Formula & Case & Theory & Remark & Shortest intracluster Al–Al distance [Å] & d_min(Si_surf) [Å] & Hirshfeld net spin population N↑ − N↓ of the cluster [Bohr magnetons] & Adhesion energy relative to the free cluster frozen in its supported geometry (positive = bound) [eV] \\
\hline
5-atom Al cluster on bare C54-TiSi2(001) & most stable of the structures adsorbed flat & r²SCAN+rVV10 & the thin slab distorts; the surface is metastable, as it has a lower form & 2.54 & 2.41 & 0.0 & 11.47 \\